ωB97M-V//ωB97X-D3(BJ) run on the gas-phase dissociative ionization e⁻ + HfEt(NMe2)2 → HfEt(NMe2) + NMe2⁺ (rearranged) + 2 e⁻ (remark: not checked against measurements; the spin-orbit correction may lower a closed shell slightly too much) finished: thermochemical threshold Eth(0 K) = 9.52 eV
CCSD(T)//ωB97X-D3(BJ) run on gas-phase dissociative electron attachment e⁻ + Pt(CO)2(CNMe) → Pt(CO)2 + CNMe⁻ (as loosely held pieces), CNMe: methyl isocyanide (remark: not checked against measurements) finished: thermochemical threshold Eth(0 K) = 1.22 eV
PBE0-D3(BJ)//ωB97X-D3(BJ) run on gas-phase dissociative electron attachment e⁻ + SbH(iPr)2 → SbH(iPr) + iPr⁻ (remark: not checked against measurements) finished: thermochemical threshold Eth(0 K) = 2.49 eV
r2SCAN-D4//ωB97X-D3(BJ) run on dissociative electron capture by Y(NCO)3 in the gas phase giving Y(NCO)2 + NCO⁻ (remark: not checked against measurements) finished: thermochemical threshold Eth(0 K) = 1.83 eV
ωB97M-V//ωB97X-D3(BJ) run on gas-phase dissociative electron attachment e⁻ + TeCl(NEt2) → TeCl⁻ + NEt2 (remark: not checked against measurements) finished: thermochemical threshold Eth(0 K) = -0.40 eV
CCSD(T)//ωB97X-D3(BJ) run on SiCl2(OAc) + Cl⁺ + 2e⁻ channel in the electron ionization of gas-phase SiCl3(OAc) (remark: not checked against measurements) finished: thermochemical threshold Eth(0 K) = 17.68 eV
r2SCAN-D4//ωB97X-D3(BJ) run on gas-phase dissociative ionization e⁻ + Hf(OMe)4(OMe2) → Hf(OMe)3(OMe2) + OCH3⁺ (rearranged) + 2 e⁻ (remark: not checked against measurements) finished: thermochemical threshold Eth(0 K) = 12.34 eV
CCSD(T)//ωB97X-D3(BJ) run on gas-phase ion-pair formation e⁻ + SiMe2(NMe2) → SiMe2⁻ + NMe2⁺ (rearranged) + e⁻ (remark: not checked against measurements) finished: thermochemical threshold Eth(0 K) = 8.20 eV